{"formula": "CuAu-ordered AgInSe2", "sg": "P-4m2", "case": "-1.5% biaxial strain in the (110) plane", "xc": "DFT-PBEsol", "strain perpendicular to the (110) plane [%]": 2.292}
{"formula": "Sr2RuNbO6", "sg": "P4/mmm", "case": "+0.8% biaxial strain in the (110) plane", "xc": "DFT-PBE", "strain perpendicular to the (110) plane [%]": -0.642}
{"formula": "ZrNbN2", "sg": "P4/mmm, #123", "case": "under biaxial strain of -1.2% in the (110) plane", "xc": "DFT-PBE", "strain perpendicular to the (110) plane [%]": 0.616}
{"formula": "AuLi2AsTe4", "sg": "P-42m", "case": "-0.8% biaxial strain in the (110) plane", "xc": "DFT-PBEsol", "strain perpendicular to the (110) plane [%]": 0.958}
{"formula": "Li2La2Ti3O10", "sg": "I4/mmm, #139", "case": "under biaxial strain of +2% in the (110) plane", "xc": "DFT-PBEsol", "strain perpendicular to the (110) plane [%]": -1.232}
{"formula": "AlInB2Sb4", "sg": "P-4m2, #115", "case": "under biaxial strain of +2% in the (110) plane", "xc": "DFT-PBE", "strain perpendicular to the (110) plane [%]": -2.039}
{"formula": "BaSrZr2O6", "sg": "P4/mmm, #123", "case": "under biaxial strain of -0.8% in the (110) plane", "xc": "DFT-PBE", "strain perpendicular to the (110) plane [%]": 0.553}
{"formula": "Pb2HfNbO6", "sg": "P4/mmm", "case": "-1.2% biaxial strain in the (110) plane", "xc": "DFT-PBEsol", "strain perpendicular to the (110) plane [%]": 1.402}
{"formula": "TlSe-type InGaSe2", "case": "under biaxial strain of -1.5% in the (110) plane", "xc": "DFT (r2SCAN)", "strain perpendicular to the (110) plane [%]": 1.278}
{"formula": "Nb2MoRu9", "sg": "P4/mmm, #123", "case": "under biaxial strain of -3% in the (110) plane", "xc": "DFT (r2SCAN)", "strain perpendicular to the (110) plane [%]": 2.307}
{"formula": "V2CN", "sg": "P4/mmm, #123", "case": "under biaxial strain of -1.6% in the (110) plane", "xc": "DFT-PBE", "strain perpendicular to the (110) plane [%]": 0.735}
{"formula": "tetragonal HfO2", "case": "under biaxial strain of -1% in the (110) plane", "xc": "DFT-PBE", "strain perpendicular to the (110) plane [%]": 0.389}
{"formula": "InGaPAs", "sg": "P-4m2, #115", "case": "under biaxial strain of -3.6% in the (110) plane", "xc": "DFT-PBE", "strain perpendicular to the (110) plane [%]": 3.379}
{"formula": "Ba2TiSnO6", "sg": "P4/mmm, #123", "case": "under biaxial strain of +1% in the (110) plane", "xc": "DFT (r2SCAN)", "strain perpendicular to the (110) plane [%]": -0.660}
{"formula": "HgZnTe2", "sg": "P-4m2, #115", "case": "under biaxial strain of +3% in the (110) plane", "xc": "DFT-PBE", "strain perpendicular to the (110) plane [%]": -3.709}
{"formula": "rutile IrO2", "case": "under biaxial strain of +1% in the (110) plane", "xc": "DFT-PBE", "strain perpendicular to the (110) plane [%]": -0.513}
{"formula": "InGa3Al2N6", "sg": "P-4m2, #115", "case": "under biaxial strain of -0.75% in the (110) plane", "xc": "DFT-PBE", "strain perpendicular to the (110) plane [%]": 0.786}
{"formula": "Ba2HfZrO6", "sg": "P4/mmm, #123", "case": "under biaxial strain of -2.4% in the (110) plane", "xc": "DFT-PBEsol", "strain perpendicular to the (110) plane [%]": 1.675}
{"formula": "α-Ta5Si3", "case": "under biaxial strain of -1% in the (110) plane", "xc": "DFT (r2SCAN)", "strain perpendicular to the (110) plane [%]": 0.704}
{"formula": "Ga2AsBi", "sg": "P-4m2, #115", "case": "under biaxial strain of -1.5% in the (110) plane", "xc": "DFT-PBE", "strain perpendicular to the (110) plane [%]": 1.340}
{"formula": "AlCu", "sg": "P4/mmm, #123", "case": "under biaxial strain of -1% in the (110) plane", "xc": "DFT-PBE", "strain perpendicular to the (110) plane [%]": 0.518}
{"formula": "PtAu", "sg": "P4/mmm", "case": "+0.5% biaxial strain in the (110) plane", "xc": "DFT-PBEsol", "strain perpendicular to the (110) plane [%]": -0.804}
{"formula": "In3SbP2", "sg": "I-4m2, #119", "case": "under biaxial strain of -0.5% in the (110) plane", "xc": "DFT-PBE", "strain perpendicular to the (110) plane [%]": 0.568}
{"formula": "TaNb2W4Al", "sg": "P4/mmm", "case": "+2.4% biaxial strain in the (110) plane", "xc": "DFT (r2SCAN)", "strain perpendicular to the (110) plane [%]": -2.611}
{"formula": "rutile SnO2", "sg": "P42/mnm", "case": "-0.75% biaxial strain in the (110) plane", "xc": "DFT (r2SCAN)", "strain perpendicular to the (110) plane [%]": 0.294}
{"formula": "CeMo2CSi2", "sg": "P4/mmm, #123", "case": "under biaxial strain of +0.5% in the (110) plane", "xc": "DFT-PBEsol", "strain perpendicular to the (110) plane [%]": -0.429}
{"formula": "LaRu2Ge2", "sg": "I4/mmm, #139", "case": "under biaxial strain of -2% in the (110) plane", "xc": "DFT-PBEsol", "strain perpendicular to the (110) plane [%]": 1.326}
{"formula": "Ca2MgPbGe2", "sg": "P-4m2, #115", "case": "under biaxial strain of -2.4% in the (110) plane", "xc": "DFT-PBE", "strain perpendicular to the (110) plane [%]": 1.339}
{"formula": "MgCu6Zn", "sg": "P4/mmm", "case": "+1.6% biaxial strain in the (110) plane", "xc": "DFT (r2SCAN)", "strain perpendicular to the (110) plane [%]": -1.207}
{"formula": "Hf3ZrO8", "sg": "P-4m2, #115", "case": "under biaxial strain of +0.8% in the (110) plane", "xc": "DFT (LDA)", "strain perpendicular to the (110) plane [%]": -0.332}
{"formula": "Ba2ZrSnO6", "sg": "P4/mmm, #123", "case": "under biaxial strain of +3.6% in the (110) plane", "xc": "DFT-PBEsol", "strain perpendicular to the (110) plane [%]": -1.839}
{"formula": "Ba2ScGaO4F2", "sg": "I4/mmm, #139", "case": "under biaxial strain of +0.5% in the (110) plane", "xc": "DFT (LDA)", "strain perpendicular to the (110) plane [%]": -0.378}